| Formula | Symmetry | Functional | Formation enthalpy [eV per atom] |
|---|---|---|---|
| tetragonal HfSiSe4 | I41/amd, tetragonal | MACE-MPA-0 (machine-learned potential) | -0.68 |